Simulation summary

Compound, Space group, Method, First-neighbor distance r(Ce–Sn) [Å], Tl–Tl nearest-neighbor distance [Å]
CeTl2Sn, P4/mmm, r2SCAN meta-GGA, 3.35, 3.35